Formula, Functional, Remark, Result
R3m InSe(0001) on P-4m2 AlInP2(100) [zincblende (110)], r²SCAN+rVV10, -, work of separation 0.212 J/m²; shortest distance across 3.32 Å; interface dipole -0.0696 eV
"Cmc21 Rb2S3(010) on I-4 Cu2ZnSnS4(100), fit 2", r²SCAN+rVV10, -, work of separation 0.639 J/m²; shortest distance across 2.07 Å; interface dipole -1.13 eV
tetragonal Ga2Te5(101)/tetragonal CuGaSe2(110) stack, r²SCAN+rVV10, -, work of separation 0.726 J/m²; shortest distance across 2.44 Å; interface dipole -0.208 eV
"cubic ScPt(110)/orthorhombic CuTe(001) stack, coincidence cell 2", r²SCAN+rVV10, -, work of separation 1.20 J/m²; shortest distance across 2.70 Å; contact potential -0.975 eV
cubic GeTe(100)/cubic SrO(100) stack, r²SCAN+rVV10, -, work of separation 0.664 J/m²; shortest distance across 1.86 Å; interface dipole 2.00 eV
trigonal AlPO4(0001)/hexagonal MoSe2(0001) stack, r²SCAN+rVV10, -, work of separation 0.302 J/m²; shortest distance across 2.83 Å; interface dipole 0.687 eV
C49 ZrSi2(010)/cubic SrMnO3(100) stack, r²SCAN+rVV10, this method failed a lab check: work of separation, work of separation 5.55 J/m²
orthorhombic LaCrO3(100)/cubic SrTiO3(110) stack, r²SCAN+rVV10, -, work of separation 3.32 J/m²; shortest distance across 1.92 Å; interface dipole -0.194 eV